1. TiNb6Mn2 [C2/m]: DFT-r2SCAN 3d-projected electron count per Ti site in the occupied bands 2.8, occupied Ti 3d band center relative to the Fermi level -1.54 eV, 4d-projected electron count per Nb site in the occupied bands 4.3, occupied Nb 4d band center relative to the Fermi level -1.86 eV, 3d-projected electron count per Mn site in the occupied bands 5.6, occupied Mn 3d band center relative to the Fermi level -2.43 eV
2. BaSeO3 [#62]: DFT-r2SCAN shear modulus μ 26.1 GPa, elastic modulus (E) 66.6 GPa, ν 0.27, calculated density 5.02 g cm⁻³, B 48.3 GPa, universal anisotropic index 0.36